{"formula": "Zr3Ti2Ir3", "sg": "P6_3/mcm, hexagonal", "case": "V_{Ir}^×, 32-atom host supercell", "xc": "HSE", "density of states within about 0.4 eV of the Fermi energy [states/eV per atom]": 0.792}
{"formula": "Sr5Ca", "sg": "P-62m", "xc": "GGA-PBEsol", "density of states within about 0.4 eV of the Fermi energy [states/eV per atom]": 1.605, "VRH shear modulus G [GPa]": 7.46, "E_Hill [GPa]": 18.73, "elastic modulus C11 [GPa]": 23.11, "elastic modulus C12 [GPa]": 11.17, "elastic modulus C13 [GPa]": 4.14}
{"formula": "LaYS2", "sg": "R-3m, rhombohedral", "xc": "r²SCAN", "density of states within about 0.4 eV of the Fermi energy [states/eV per atom]": 0.475}
{"formula": "TiTaC2", "sg": "P4mm", "case": "V substituting for Ta (site 3 of 3), 1 in 12", "xc": "GGA-PBEsol", "density of states within about 0.4 eV of the Fermi energy [states/eV per atom]": 0.296}
{"formula": "YRuSi", "sg": "P4/nmm, tetragonal", "xc": "GGA-PBEsol", "density of states within about 0.4 eV of the Fermi energy [states/eV per atom]": 0.670}
{"formula": "Y2AuZn3Ga4", "sg": "P-4m2, tetragonal", "case": "V_{Ga}^× (site 3 of 3), 30-atom host supercell", "xc": "HISS", "density of states within about 0.4 eV of the Fermi energy [states/eV per atom]": 0.288}
{"formula": "Zr8NO2", "sg": "P-3m1, trigonal", "xc": "HSE03", "density of states within about 0.4 eV of the Fermi energy [states/eV per atom]": 0.632}
{"formula": "YSc4", "sg": "I4/mmm, tetragonal", "case": "Y_{Sc}^× (next to 12 Sc), 25-atom host supercell", "xc": "GGA-PBEsol", "density of states within about 0.4 eV of the Fermi energy [states/eV per atom]": 1.721}
{"formula": "V2MoFe", "sg": "P4/mmm, tetragonal", "case": "Vac_{V}^×, 32-atom host supercell", "xc": "r²SCAN", "density of states within about 0.4 eV of the Fermi energy [states/eV per atom]": 0.687}
{"formula": "ScZr3Ru4", "sg": "R-3m, rhombohedral", "xc": "GGA-PBEsol", "density of states within about 0.4 eV of the Fermi energy [states/eV per atom]": 0.317}
{"formula": "Hf5TiN6", "sg": "P2/m", "case": "C substituting for N (site 4 of 4), 1 in 12", "xc": "r2SCAN+SOC", "density of states within about 0.4 eV of the Fermi energy [states/eV per atom]": 0.319}
{"formula": "Pd2SnSe3", "sg": "P-3, trigonal", "case": "He_{i}^×, 36-atom host supercell", "xc": "optB88-vdW", "density of states within about 0.4 eV of the Fermi energy [states/eV per atom]": 0.489}
{"formula": "TaWS2Se2", "sg": "R3m, rhombohedral", "case": "V_{S}^× (next to 3 W), 24-atom host supercell", "xc": "optB88-vdW", "density of states within about 0.4 eV of the Fermi energy [states/eV per atom]": 0.417}
{"formula": "La6NiSn2", "sg": "Fm-3m, cubic", "xc": "HSE", "density of states within about 0.4 eV of the Fermi energy [states/eV per atom]": 0.837}
{"formula": "AuCu2", "sg": "P6_3/mmc, hexagonal", "case": "Ag_{Au}, doped with 8.33% silver", "xc": "GGA-PBEsol", "density of states within about 0.4 eV of the Fermi energy [states/eV per atom]": 0.325}
{"formula": "NbMo2ReS8", "sg": "Pmm2", "case": "N substituting for S (next to 1 Mo and 2 Nb), 1 in 16", "xc": "rVV10", "density of states within about 0.4 eV of the Fermi energy [states/eV per atom]": 0.444}